Relaxed structures from a DFT study of C on Se's site in MgZn7Se8 (F-43m)

They can include metastable forms and reference structures, such as a clean host or a free molecule. Learned potentials proposed many of the starting structures, and made any amorphous part.

A periodic cell (CMg4Se31Zn28, charge -2), relaxed in r2SCAN:
64
Lattice="0 11.4043 0 -11.4043 0 0 0 0 11.4043" pbc="T T T"
Zn -2.817 2.859 0.014
Mg -5.725 5.681 0.019
Zn -0.004 5.667 -0.001
Zn -8.55 8.589 0.017
Zn -2.824 8.583 0.013
Mg -11.178 0.225 0.205
Zn -8.867 2.557 0.341
C -9.997 1.407 1.418
Se -4.28 1.435 1.42
Se -7.197 4.211 1.439
Se -1.385 4.246 1.445
Se -9.972 7.123 1.421
Se -4.236 7.169 1.449
Se -7.155 10.021 1.442
Se -1.415 9.989 1.425
Zn -8.855 0.322 2.547
Zn -11.087 2.536 2.557
Zn -2.811 0.026 2.842
Zn -2.822 5.678 2.823
Zn -11.378 8.594 2.844
Zn -5.727 8.582 2.824
Zn -5.74 2.86 2.859
Zn -8.547 5.665 2.861
Se -7.197 1.442 4.205
Se -1.373 1.462 4.231
Se -9.964 4.21 4.208
Se -1.446 7.173 4.224
Se -9.942 10.031 4.23
Se -4.231 9.958 4.223
Se -4.269 4.284 4.274
Se -7.125 7.14 4.274
Zn -11.393 0.008 5.665
Mg -5.716 0.026 5.669
Zn -2.819 2.831 5.671
Zn -8.546 2.862 5.667
Mg -11.378 5.69 5.671
Zn -5.714 5.698 5.698
Zn -8.581 8.588 5.674
Zn -2.842 8.562 5.684
Se -9.971 1.435 7.126
Se -7.126 4.28 7.137
Se -4.272 7.136 7.125
Se -1.419 9.986 7.121
Se -4.234 1.462 7.158
Se -1.448 4.246 7.153
Se -9.945 7.171 7.161
Se -7.162 9.96 7.152
Zn -8.543 0.019 8.588
Zn -2.825 0.017 8.575
Zn -5.731 2.817 8.585
Zn -11.391 2.86 8.587
Zn -8.587 5.676 8.586
Zn -2.845 5.691 8.557
Zn -11.39 8.581 8.577
Zn -5.719 8.563 8.557
Se -4.243 4.24 9.947
Se -7.167 7.164 9.95
Se -1.423 1.441 9.975
Se -7.166 1.455 10.024
Se -9.958 4.244 10.022
Se -1.423 7.134 9.974
Se -9.963 9.983 9.974
Se -4.272 9.983 9.972
Zn -5.738 0.001 11.399

A periodic cell (CMg4Se31Zn28), relaxed in r2SCAN with forces of up to 0.15 eV/Å left:
64
Lattice="0 11.4043 0 -11.4043 0 0 0 0 11.4043" pbc="T T T"
Zn -5.729 0.014 0.005
Zn -2.824 2.851 0.013
Zn -11.391 5.675 0.006
Mg -5.71 5.695 0.003
Zn -8.554 8.58 0.014
Zn -2.81 8.594 0.015
Mg -11.153 0.251 0.291
Zn -8.777 2.628 0.266
Se -4.27 1.43 1.429
Se -7.202 4.202 1.445
Se -1.382 4.245 1.442
Se -9.975 7.134 1.429
Se -7.16 10.023 1.442
Se -1.381 10.024 1.447
Se -4.227 7.179 1.458
C -9.826 1.579 1.568
Zn -8.804 0.203 2.57
Zn -11.202 2.601 2.569
Zn -5.724 2.841 2.848
Zn -8.564 5.68 2.848
Zn -2.824 5.686 2.841
Zn -5.72 8.581 2.841
Zn -2.822 0.013 2.865
Zn -11.391 8.582 2.865
Se -7.237 1.441 4.165
Se -1.373 1.46 4.231
Se -9.963 4.167 4.165
Se -1.454 7.175 4.244
Se -9.944 10.032 4.231
Se -4.229 9.951 4.243
Se -4.279 4.272 4.273
Se -7.133 7.125 4.274
Zn -11.391 0.013 5.669
Mg -5.723 0.009 5.674
Zn -8.568 2.836 5.677
Zn -2.821 2.831 5.685
Mg -11.395 5.682 5.673
Zn -5.712 5.692 5.71
Zn -8.573 8.584 5.685
Zn -2.838 8.566 5.725
Se -9.973 1.432 7.131
Se -7.138 4.267 7.125
Se -4.274 7.131 7.139
Se -1.4 10.004 7.141
Se -4.23 1.46 7.173
Se -1.442 4.238 7.167
Se -9.944 7.175 7.173
Se -7.167 9.963 7.167
Zn -8.546 0.026 8.586
Zn -2.809 0.01 8.599
Zn -5.725 2.831 8.584
Zn -11.379 2.858 8.586
Zn -8.575 5.68 8.584
Zn -2.835 5.698 8.566
Zn -11.394 8.595 8.599
Zn -5.707 8.569 8.567
Se -4.233 4.236 9.949
Se -7.169 7.172 9.948
Se -1.365 1.448 10.031
Se -7.168 1.461 10.034
Se -9.945 4.237 10.034
Se -1.408 7.138 9.991
Se -9.956 10.04 10.031
Se -4.266 9.996 9.99

A periodic cell (CMg4Se31Zn28, atomic moments summing to 1.3 μB), relaxed in r2SCAN with forces of up to 0.24 eV/Å left:
64
Lattice="0 11.4043 0 -11.4043 0 0 0 0 11.4043" pbc="T T T"
Zn -5.735 0.011 0.006
Zn -11.396 5.67 0.009
Mg -5.723 5.683 0.009
Zn -8.567 8.579 -0.001
Zn -2.811 8.592 0.011
Mg -11.16 0.247 0.232
Zn -8.792 2.613 0.203
Se -4.275 1.428 1.416
Se -7.221 4.185 1.412
Se -1.362 4.206 1.436
Se -9.979 7.13 1.418
Se -7.198 10.042 1.434
Se -1.381 10.026 1.421
C -9.857 1.547 1.493
Se -4.229 7.176 1.452
Zn -8.837 0.237 2.65
Zn -11.167 2.567 2.65
Zn -2.826 0.005 2.835
Zn -5.731 2.856 2.826
Zn -8.551 5.672 2.827
Zn -2.823 5.669 2.846
Zn -11.402 8.58 2.835
Zn -5.736 8.581 2.847
Se -1.383 1.438 4.222
Se -7.233 1.452 4.16
Se -9.959 4.173 4.16
Se -1.45 7.166 4.221
Se -9.969 10.022 4.223
Se -4.241 9.958 4.222
Se -4.28 4.268 4.263
Se -7.139 7.126 4.262
Mg -5.728 0.024 5.667
Zn -0.002 0 5.679
Zn -8.56 2.849 5.678
Zn -2.825 2.839 5.68
Mg -11.384 5.678 5.666
Zn -5.709 5.699 5.699
Zn -8.568 8.58 5.682
Zn -2.851 8.557 5.695
Se -9.98 1.427 7.121
Se -7.136 4.272 7.119
Se -4.276 7.132 7.126
Se -1.422 9.984 7.125
Se -4.233 1.459 7.162
Se -1.446 4.24 7.155
Se -9.949 7.171 7.162
Se -7.168 9.962 7.154
Zn -8.556 0.014 8.576
Zn -2.818 0.005 8.588
Zn -5.724 2.839 8.574
Zn -11.393 2.852 8.576
Zn -8.569 5.683 8.576
Zn -2.843 5.696 8.562
Zn -11.4 8.587 8.589
Zn -5.711 8.566 8.561
Se -4.236 4.236 9.949
Se -7.17 7.171 9.949
Se -7.167 1.447 10.01
Se -1.385 1.437 10.004
Se -9.961 4.239 10.012
Se -1.414 7.128 9.987
Se -9.97 10.022 10.005
Se -4.276 9.991 9.988
Zn -2.824 2.84 11.402

A periodic cell (CMg4Se31Zn28, charge +2), relaxed in r2SCAN with forces of up to 0.12 eV/Å left:
64
Lattice="0 11.4043 0 -11.4043 0 0 0 0 11.4043" pbc="T T T"
Mg -5.642 5.734 0
Zn -0.011 5.655 0.038
Mg -11.161 0.109 0.365
Se -7.031 9.922 1.343
Se -4.252 1.45 1.378
Se -9.939 7.133 1.383
Se -1.544 10.004 1.417
Se -1.274 4.139 1.496
Se -7.154 4.264 1.459
Se -4.17 7.136 1.488
Zn -8.311 0.241 2.35
C -10.264 0.747 2.484
Zn -0.211 8.374 2.56
Zn -5.614 2.881 2.82
Zn -2.745 5.632 2.843
Zn -2.947 0.015 2.887
Zn -11.314 2.451 2.924
Zn -8.633 5.661 2.853
Zn -5.643 8.518 2.875
Se -10.419 10.747 3.694
Se -7.133 1.478 4.112
Se -9.966 4.131 4.183
Se -7.156 7.107 4.237
Se -1.699 1.535 4.345
Se -4.284 4.343 4.267
Se -1.404 7.186 4.253
Se -4.248 9.912 4.275
Zn -8.519 2.829 5.645
Mg -5.686 0.039 5.663
Zn -0.283 0.181 5.735
Mg -11.381 5.634 5.671
Zn -5.704 5.713 5.703
Zn -2.844 8.547 5.736
Zn -2.981 2.966 5.812
Zn -8.24 8.236 6.023
Se -9.989 1.407 7.045
Se -7.118 4.253 7.104
Se -4.27 7.123 7.13
Se -4.237 1.438 7.229
Se -1.454 4.258 7.198
Se -9.991 7.162 7.195
Se -7.155 9.996 7.16
Se -1.403 9.969 7.15
Zn -0.012 2.791 8.52
Zn -8.541 5.683 8.525
Zn -5.667 8.576 8.54
Zn -8.651 11.387 8.527
Zn -2.748 0.029 8.626
Zn -5.671 2.862 8.563
Zn -2.842 5.715 8.585
Zn -0.005 8.597 8.657
Se -7.135 1.375 9.939
Se -9.995 4.27 9.941
Se -7.127 7.147 9.896
Se -4.247 9.991 9.941
Se -4.203 4.227 9.969
Se -1.409 7.118 10.019
Se -1.278 1.411 10.077
Se -9.956 10.022 10.05
Zn -8.209 3.172 11.047
Zn -8.515 8.542 11.32
Zn -5.624 0.009 11.37
Zn -2.752 2.856 11.398
Zn -2.885 8.552 11.369

A periodic cell (CMg4Se31Zn28, charge +2, atomic moments summing to 1.2 μB), relaxed in r2SCAN with forces of up to 0.18 eV/Å left:
64
Lattice="0 11.4043 0 -11.4043 0 0 0 0 11.4043" pbc="T T T"
Zn -0.004 5.676 0.049
Mg -11.271 0.085 0.355
Se -1.63 9.97 1.348
Se -4.249 1.459 1.387
Se -9.972 7.166 1.418
Se -7.062 9.998 1.373
Se -1.278 4.138 1.479
Se -7.17 4.253 1.463
Se -4.198 7.125 1.482
C -10.331 0.646 2.386
Zn -8.282 0.286 2.568
Zn -0.22 8.506 2.605
Zn -5.61 2.89 2.818
Zn -8.648 5.669 2.845
Zn -2.74 5.655 2.839
Zn -11.305 2.467 2.868
Zn -5.664 8.537 2.851
Zn -2.957 11.371 2.851
Se -10.403 10.664 3.647
Se -7.077 1.52 4.213
Se -9.959 4.101 4.164
Se -7.147 7.095 4.226
Se -1.393 7.183 4.237
Se -1.629 1.46 4.311
Se -4.262 4.337 4.253
Se -4.253 9.898 4.275
Mg -11.371 5.629 5.646
Mg -5.662 0.009 5.703
Zn -8.513 2.871 5.687
Zn -5.675 5.711 5.691
Zn -2.829 8.525 5.718
Zn -0.205 0.205 5.815
Zn -2.945 2.932 5.752
Zn -8.232 8.205 6.024
Se -9.957 1.436 7.099
Se -7.107 4.289 7.118
Se -4.257 7.119 7.131
Se -1.385 9.962 7.136
Se -4.209 1.445 7.21
Se -1.442 4.242 7.159
Se -9.998 7.152 7.188
Se -7.178 9.985 7.164
Zn -0.014 2.82 8.541
Zn -5.66 2.868 8.539
Zn -8.532 5.715 8.542
Zn -5.676 8.569 8.53
Zn -2.751 0.023 8.615
Zn -2.828 5.684 8.564
Zn -8.643 11.379 8.574
Zn 0 8.595 8.662
Se -7.111 1.387 9.93
Se -9.987 4.292 9.947
Se -7.136 7.176 9.929
Se -4.268 9.997 9.92
Se -1.305 1.419 10.05
Se -4.209 4.231 9.961
Se -1.413 7.102 10.002
Se -9.976 10.023 10.071
Zn -8.203 3.175 11.032
Zn -2.935 8.511 11.321
Zn -5.621 0.018 11.373
Zn -2.764 2.858 11.383
Mg -5.664 5.72 11.403
Zn -8.528 8.566 11.372

A periodic cell (CMg4Se31Zn28, charge +4), relaxed in r2SCAN with forces of up to 0.13 eV/Å left:
64
Lattice="0 11.4043 0 -11.4043 0 0 0 0 11.4043" pbc="T T T"
Mg -5.646 5.695 0.001
Zn -5.622 11.367 0.015
Mg -11.244 0.094 0.218
Se -4.22 1.42 1.4
Se -1.337 4.224 1.403
Se -9.908 7.128 1.394
Se -1.522 9.922 1.367
Se -7.093 9.95 1.393
Se -7.129 4.224 1.486
Se -4.197 7.098 1.514
C -10.17 1.097 2.223
Zn -8.283 0.357 2.341
Zn -11.044 2.916 2.494
Zn -0.358 8.156 2.458
Zn -5.625 2.814 2.826
Zn -3.015 11.252 2.801
Zn -2.774 5.639 2.888
Zn -8.558 5.682 2.854
Zn -5.668 8.515 2.861
Se -10.989 0.045 3.396
Se -7.149 1.45 4.162
Se -9.931 4.205 4.191
Se -1.447 1.309 4.263
Se -4.235 4.234 4.269
Se -7.098 7.074 4.251
Se -1.441 7.148 4.286
Se -4.265 9.876 4.283
Zn -8.505 2.869 5.62
Mg -11.364 5.667 5.683
Zn -5.67 5.66 5.704
Zn -2.893 8.505 5.728
Mg -5.703 11.395 5.669
Zn -3.091 3.096 6.03
Zn -8.179 8.173 6.061
Zn -0.423 0.333 6.318
Se -9.916 1.452 7.118
Se -7.099 4.222 7.105
Se -4.26 7.074 7.14
Se -4.201 1.367 7.211
Se -1.384 4.235 7.209
Se -9.962 7.143 7.208
Se -1.473 9.875 7.237
Se -7.134 9.963 7.184
Zn -8.513 5.669 8.533
Zn -11.358 2.818 8.604
Zn -5.67 2.811 8.552
Zn -2.829 5.682 8.589
Zn -5.667 8.521 8.554
Zn -8.581 11.364 8.566
Zn -11.363 8.559 8.675
Zn -2.809 11.361 8.706
Se -4.217 4.199 9.94
Se -7.13 7.127 9.926
Se -7.086 1.35 9.972
Se -1.329 1.417 10.033
Se -9.953 4.273 9.98
Se -1.4 7.097 9.997
Se -4.278 9.93 9.993
Se -9.938 10.015 10.033
Zn -8.167 3.154 11.06
Zn -8.507 8.554 11.319
Zn -2.8 2.832 11.364
Zn -11.368 5.7 11.397
Zn -2.924 8.444 11.351

A periodic cell (CMg4Se31Zn28, charge -1, atomic moments summing to 0.6 μB), relaxed in r2SCAN:
64
Lattice="0 11.4043 0 -11.4043 0 0 0 0 11.4043" pbc="T T T"
Mg -5.723 5.687 0.007
Zn -8.554 8.58 -0.001
Zn -2.811 8.593 0.009
Zn -8.8 2.604 0.238
Mg -11.144 0.273 0.266
Se -4.273 1.431 1.411
Se -7.211 4.196 1.422
Se -1.392 4.25 1.428
Se -9.977 7.128 1.412
Se -4.23 7.178 1.448
Se -7.162 10.016 1.429
Se -1.38 10.027 1.427
C -9.869 1.54 1.522
Zn -8.809 0.229 2.569
Zn -11.19 2.594 2.565
Zn -2.824 0.015 2.843
Zn -5.734 2.85 2.836
Zn -8.56 5.669 2.838
Zn -2.829 5.682 2.83
Zn -11.388 8.583 2.843
Zn -5.728 8.577 2.829
Se -7.224 1.436 4.166
Se -1.382 1.453 4.222
Se -9.974 4.177 4.164
Se -1.449 7.171 4.224
Se -9.951 10.027 4.224
Se -4.237 9.956 4.225
Se -4.277 4.272 4.262
Se -7.134 7.127 4.261
Zn -11.396 0.011 5.667
Mg -5.724 0.027 5.663
Zn -8.566 2.842 5.664
Zn -2.822 2.839 5.672
Mg -11.377 5.683 5.66
Zn -5.715 5.693 5.686
Zn -8.569 8.582 5.672
Zn -2.839 8.568 5.691
Se -9.979 1.431 7.13
Se -7.136 4.27 7.116
Se -4.276 7.135 7.112
Se -1.412 9.993 7.126
Se -4.226 1.458 7.16
Se -1.444 4.246 7.151
Se -9.949 7.18 7.163
Se -7.166 9.963 7.152
Zn -2.844 5.705 8.543
Zn -5.706 8.566 8.546
Zn -8.547 0.014 8.581
Zn -2.813 0.013 8.591
Zn -5.728 2.83 8.569
Zn -11.393 2.866 8.58
Zn -8.576 5.679 8.57
Zn -11.394 8.594 8.593
Se -4.242 4.246 9.933
Se -7.166 7.169 9.935
Se -1.383 1.442 10.013
Se -7.163 1.451 10.011
Se -9.953 4.244 10.012
Se -1.42 7.136 9.977
Se -9.97 10.03 10.017
Se -4.269 9.986 9.979
Zn -5.732 0.005 11.396
Zn -2.827 2.863 11.4
Zn -11.402 5.674 11.394

A periodic cell (CMg4Se31Zn28, charge +1, atomic moments summing to 0.6 μB), relaxed in r2SCAN with forces of up to 0.20 eV/Å left:
64
Lattice="0 11.4043 0 -11.4043 0 0 0 0 11.4043" pbc="T T T"
Zn -2.753 2.856 0
Mg -5.665 5.725 0
Zn -0.02 5.677 0.082
Mg -11.186 0.103 0.398
Se -4.258 1.456 1.39
Se -9.98 7.172 1.427
Se -7.02 9.941 1.353
Se -1.596 9.997 1.361
Se -1.288 4.14 1.502
Se -7.169 4.266 1.468
Se -4.193 7.125 1.481
Zn -8.342 0.255 2.381
C -10.301 0.683 2.375
Zn -0.124 8.623 2.684
Zn -5.622 2.883 2.837
Zn -2.724 5.667 2.838
Zn -11.315 2.366 2.885
Zn -8.668 5.664 2.852
Zn -5.657 8.522 2.864
Zn -2.929 11.393 2.875
Se -10.315 10.648 3.726
Se -7.122 1.477 4.14
Se -9.985 4.101 4.165
Se -7.158 7.096 4.233
Se -1.376 7.213 4.226
Se -4.261 4.347 4.257
Se -4.253 9.899 4.275
Se -1.685 1.498 4.355
Zn -8.527 2.829 5.647
Mg -11.379 5.638 5.64
Mg -5.682 0.035 5.664
Zn -0.19 0.124 5.671
Zn -5.69 5.707 5.69
Zn -2.818 8.533 5.718
Zn -2.963 2.952 5.799
Zn -8.251 8.249 6
Se -9.994 1.422 7.068
Se -7.116 4.264 7.105
Se -4.267 7.124 7.124
Se -1.388 9.975 7.135
Se -4.236 1.442 7.227
Se -1.45 4.269 7.185
Se -9.993 7.159 7.183
Se -7.165 9.998 7.159
Zn -0.011 2.81 8.528
Zn -8.545 5.687 8.528
Zn -5.677 8.574 8.532
Zn -8.661 11.395 8.541
Zn -2.741 0.028 8.615
Zn -5.675 2.864 8.561
Zn -2.844 5.709 8.582
Zn -0.007 8.603 8.653
Se -7.132 1.385 9.947
Se -7.142 7.158 9.907
Se -4.25 9.986 9.923
Se -4.21 4.228 9.97
Se -9.999 4.292 9.962
Se -1.409 7.108 10.011
Se -1.288 1.416 10.064
Se -9.961 10.012 10.056
Zn -8.236 3.158 11.075
Zn -5.614 0.002 11.371
Zn -8.523 8.545 11.372
Zn -2.901 8.527 11.357

A periodic cell (CMg4Se31Zn28, charge +3, atomic moments summing to 0.6 μB), relaxed in r2SCAN with forces of up to 0.10 eV/Å left:
64
Lattice="0 11.4043 0 -11.4043 0 0 0 0 11.4043" pbc="T T T"
Zn -11.372 5.721 0.027
Mg -5.66 5.688 0.003
Zn -5.629 11.367 0.019
Mg -11.222 0.126 0.296
Se -1.571 9.926 1.294
Se -4.231 1.416 1.408
Se -1.334 4.219 1.409
Se -9.922 7.161 1.425
Se -7.091 9.963 1.41
Se -7.139 4.224 1.498
Se -4.204 7.093 1.5
C -10.214 1.012 2.112
Zn -8.309 0.404 2.343
Zn -11.068 2.818 2.491
Zn -0.375 8.258 2.458
Zn -5.62 2.815 2.842
Zn -2.959 11.259 2.796
Zn -2.759 5.65 2.875
Zn -8.583 5.682 2.867
Zn -5.669 8.515 2.853
Se -10.862 0.028 3.535
Se -7.134 1.451 4.18
Se -9.948 4.174 4.174
Se -1.45 1.289 4.251
Se -4.212 4.237 4.271
Se -7.098 7.069 4.254
Se -1.421 7.157 4.274
Se -4.263 9.884 4.262
Zn -8.508 2.866 5.622
Mg -11.357 5.652 5.669
Zn -5.663 5.652 5.705
Zn -2.887 8.513 5.705
Mg -5.692 11.392 5.668
Zn -3.025 3.033 5.977
Zn -8.188 8.171 6.058
Zn -0.343 0.322 6.256
Se -7.105 4.236 7.113
Se -4.262 7.086 7.132
Se -4.203 1.372 7.209
Se -9.904 1.48 7.161
Se -1.388 4.238 7.21
Se -9.969 7.132 7.208
Se -1.454 9.887 7.206
Se -7.148 9.967 7.173
Zn -5.672 2.816 8.548
Zn -5.685 8.523 8.546
Zn -11.373 2.821 8.624
Zn -8.522 5.669 8.551
Zn -2.842 5.676 8.583
Zn -8.593 11.353 8.586
Zn -11.367 8.566 8.671
Zn -2.796 11.365 8.686
Se -4.222 4.195 9.946
Se -7.141 7.138 9.939
Se -7.092 1.355 9.971
Se -1.333 1.404 10.039
Se -9.965 4.282 10
Se -1.402 7.086 9.983
Se -4.297 9.942 9.963
Se -9.963 10.014 10.046
Zn -8.187 3.141 11.082
Zn -2.939 8.451 11.321
Zn -8.512 8.577 11.346
Zn -2.795 2.822 11.373

A periodic cell (CMg4Se31Zn28, charge -2), relaxed in r2SCAN:
64
Lattice="0 11.4043 0 -11.4043 0 0 0 0 11.4043" pbc="T T T"
Se -4.274 1.425 1.423
Se -7.145 4.257 1.45
Se -1.431 4.279 1.418
Se -9.978 7.13 1.423
Se -7.125 9.973 1.419
Se -9.947 1.456 1.456
Se -4.247 7.156 1.456
Se -1.46 9.942 1.458
Zn -5.678 2.877 2.877
Zn -0.013 2.851 2.859
Zn -8.526 5.723 2.876
Zn -2.852 5.699 2.888
Zn -5.704 8.549 2.889
Zn -0.041 8.516 2.884
Zn -8.553 11.391 2.859
Zn -2.885 11.363 2.883
Se -7.157 1.46 4.247
Se -9.944 4.246 4.247
Se -1.434 1.416 4.281
Se -4.298 4.316 4.316
Se -7.089 7.105 4.316
Se -1.515 7.181 4.296
Se -4.222 9.889 4.296
Se -9.987 9.97 4.28
Zn -8.527 2.876 5.733
Zn -2.853 2.884 5.707
Mg -0.03 5.704 5.698
Zn -8.52 8.552 5.708
Mg -5.702 11.373 5.699
Zn -0.036 11.368 5.737
Zn -5.415 5.992 5.992
Zn -3.162 8.249 5.995
Se -9.978 1.425 7.127
Se -7.079 4.325 7.095
C -4.285 7.117 7.139
Se -1.478 9.925 7.107
Se -4.247 1.453 7.159
Se -1.502 4.292 7.181
Se -9.951 7.157 7.159
Se -7.111 9.9 7.182
Zn -3.149 5.97 8.244
Zn -5.426 8.249 8.256
Zn -0.034 2.878 8.53
Zn -8.524 11.368 8.528
Zn -5.698 2.891 8.551
Zn -8.512 5.706 8.551
Zn -0.04 8.548 8.558
Zn -2.855 11.364 8.556
Se -1.462 1.458 9.942
Se -4.209 4.295 9.889
Se -1.474 7.103 9.933
Se -7.109 7.194 9.89
Se -9.945 9.942 9.942
Se -4.3 9.93 9.933
Se -7.119 1.425 9.968
Se -9.977 4.284 9.968
Zn -8.548 2.855 11.398
Zn -2.883 2.877 11.371
Mg -5.693 5.709 11.358
Zn -0.032 5.727 11.374
Zn -8.527 8.522 11.372
Zn -2.854 8.549 11.371
Zn -5.677 11.371 11.374
Mg -0.006 11.397 11.398

A periodic cell (CMg4Se31Zn28), relaxed in r2SCAN:
64
Lattice="0 11.4043 0 -11.4043 0 0 0 0 11.4043" pbc="T T T"
Mg -11.385 0.02 0.01
Zn -8.54 2.864 0.01
Zn -2.824 8.581 0.009
Se -4.26 1.412 1.41
Se -1.427 4.287 1.436
Se -9.993 7.144 1.41
Se -7.117 9.977 1.436
Se -9.926 1.478 1.482
Se -7.137 4.267 1.455
Se -4.23 7.174 1.454
Se -1.441 9.964 1.473
Zn -5.696 2.822 2.819
Zn -8.583 5.708 2.819
Zn -0.004 2.86 2.871
Zn -2.816 5.763 2.864
Zn -0.032 8.544 2.89
Zn -5.64 8.588 2.864
Zn -8.544 11.399 2.871
Zn -2.86 11.373 2.89
Se -1.424 1.427 4.286
Se -7.146 1.466 4.254
Se -9.938 4.258 4.254
Se -4.242 4.265 4.263
Se -7.139 7.163 4.263
Se -1.511 7.213 4.319
Se -4.191 9.893 4.319
Se -9.977 9.98 4.286
Zn -6.021 5.384 5.393
Zn -8.585 2.819 5.712
Mg -0.023 5.713 5.703
Mg -5.691 11.381 5.703
Zn -0.015 11.389 5.713
Zn -2.814 2.844 5.757
Zn -8.56 8.59 5.758
Zn -3.005 8.399 6.01
Se -9.988 1.416 7.146
Se -4.233 1.452 7.169
Se -7.145 4.259 7.164
Se -1.508 4.311 7.191
Se -9.952 7.171 7.169
Se -7.092 9.897 7.192
Se -1.424 9.98 7.157
C -3.949 7.455 7.463
Zn -3.019 5.969 8.377
Zn -5.435 8.385 8.377
Zn -0.029 2.892 8.544
Zn -8.513 11.375 8.544
Zn -2.824 0.011 8.584
Zn -5.647 2.851 8.589
Zn -8.553 5.757 8.589
Zn -11.393 8.58 8.585
Se -4.196 4.311 9.889
Se -7.093 7.207 9.889
Se -7.119 1.435 9.978
Se -1.445 1.486 9.96
Se -9.969 4.285 9.978
Se -1.434 7.149 9.967
Se -9.918 9.96 9.96
Se -4.255 9.97 9.967
Zn -2.865 2.892 11.38
Mg -5.686 5.718 11.366
Zn -0.021 5.697 11.388
Zn -8.513 8.539 11.38
Zn -5.707 11.383 11.388

A periodic cell (CMg4Se31Zn28, charge +2), relaxed in r2SCAN with forces of up to 0.10 eV/Å left:
64
Lattice="0 11.4043 0 -11.4043 0 0 0 0 11.4043" pbc="T T T"
Zn -5.726 0.003 0.013
Zn -8.579 2.866 0.021
Zn -8.583 8.555 0.015
Se -4.248 1.406 1.41
Se -7.137 4.293 1.435
Se -10.022 7.121 1.355
Se -7.151 9.991 1.436
Se -1.473 9.967 1.431
Se -9.954 1.47 1.471
Se -1.516 4.295 1.476
Se -4.253 7.182 1.464
Zn -6.057 2.485 2.494
Zn -0.052 2.831 2.837
Zn -8.652 5.697 2.792
Zn -2.726 5.945 2.847
Zn -5.699 8.588 2.826
Zn -11.306 8.669 2.757
Zn -8.577 0.017 2.867
Zn -2.871 11.324 2.902
Se -9.921 4.183 4.19
Se -7.245 7.198 4.203
Se -1.202 7.233 4.184
Se -7.145 1.435 4.303
Se -1.521 1.465 4.285
Se -4.194 9.8 4.298
Se -9.996 10.053 4.286
Se -3.867 5.146 5.112
Zn -6.271 5.601 5.61
Zn -8.655 2.787 5.715
Mg -11.282 5.686 5.671
Zn -2.868 8.236 5.713
Zn -8.659 8.587 5.723
Mg -5.603 11.358 5.682
Zn -0.122 11.371 5.709
Zn -2.712 2.83 5.942
C -3.458 6.453 6.438
Se -10.03 1.359 7.131
Se -1.529 9.89 7.092
Se -7.172 9.97 7.116
Se -4.257 1.472 7.173
Se -7.247 4.208 7.209
Se -1.228 4.218 7.225
Se -9.968 7.199 7.201
Zn -2.932 5.718 8.242
Zn -2.84 11.389 8.52
Zn -8.582 0.004 8.559
Zn -5.702 2.819 8.6
Zn -8.661 5.725 8.598
Zn -0.074 8.578 8.585
Zn -11.315 2.787 8.661
Zn -6.069 8.895 8.903
Se -4.196 4.288 9.816
Se -1.484 1.447 9.949
Se -1.547 7.093 9.878
Se -9.953 9.937 9.94
Se -7.153 1.431 9.995
Se -7.179 7.114 9.977
Se -4.271 9.997 9.995
Se -10.002 4.295 10.057
Mg -11.398 0.013 11.396
Zn -2.862 2.899 11.353
Mg -5.605 5.686 11.362
Zn -0.138 5.72 11.377
Zn -2.831 8.523 11.394

A periodic cell (CMg4Se31Zn28, charge +2, atomic moments summing to 1.2 μB), relaxed in r2SCAN with forces of up to 0.18 eV/Å left:
64
Lattice="0 11.4043 0 -11.4043 0 0 0 0 11.4043" pbc="T T T"
Zn -5.722 0.005 0.012
Zn -8.576 2.861 0.018
Zn -2.871 8.521 0.016
Zn -8.585 8.555 0.029
Se -4.246 1.416 1.412
Se -7.145 4.296 1.432
Se -1.504 4.271 1.446
Se -10.03 7.118 1.361
Se -7.141 9.99 1.438
Se -1.489 9.957 1.435
Se -9.954 1.463 1.466
Se -4.26 7.156 1.503
Zn -6.064 2.488 2.494
Zn -0.045 2.824 2.835
Zn -8.651 5.702 2.801
Zn -2.67 5.912 2.826
Zn -11.32 8.66 2.76
Zn -8.581 0.006 2.867
Zn -5.714 8.581 2.862
Zn -2.886 11.306 2.913
Se -9.93 4.184 4.188
Se -7.269 7.2 4.22
Se -1.221 7.235 4.199
Se -7.158 1.435 4.297
Se -1.509 1.445 4.271
Se -4.204 9.786 4.334
Se -10.004 10.04 4.284
Se -3.926 5.108 5.091
Zn -6.246 5.572 5.576
Zn -8.653 2.799 5.714
Mg -11.285 5.689 5.672
Zn -8.658 8.592 5.73
Mg -5.615 11.37 5.684
Zn -0.109 11.372 5.701
Zn -2.805 8.271 5.769
Zn -2.669 2.824 5.914
C -3.513 6.422 6.403
Se -10.028 1.359 7.126
Se -1.52 9.914 7.126
Se -7.175 9.977 7.124
Se -4.258 1.504 7.152
Se -7.268 4.223 7.205
Se -1.212 4.204 7.218
Se -9.972 7.202 7.202
Zn -2.8 5.774 8.246
Zn -2.88 0.007 8.524
Zn -8.579 0.017 8.56
Zn -5.707 2.858 8.585
Zn -8.665 5.721 8.596
Zn -0.044 8.59 8.595
Zn -11.32 2.763 8.66
Zn -6.076 8.875 8.893
Se -4.189 4.341 9.771
Se -1.498 1.44 9.948
Se -1.525 7.125 9.904
Se -7.137 1.439 9.989
Se -10.004 4.279 10.047
Se -7.193 7.114 9.985
Se -9.942 9.951 9.953
Se -4.287 9.984 9.988
Zn -2.887 2.914 11.313
Mg -0.009 0.009 11.402
Mg -5.607 5.684 11.358
Zn -0.113 5.701 11.374
